We ran r²SCAN+rVV10 on SnMoSeS₃ in Pm (remark: doubtful: it includes the strain energy of another functional's geometry) and found that its mixing enthalpy with respect to P21/m SnMoSe₄ and P21/m SnMoS₄ is -3.894 meV atom⁻¹.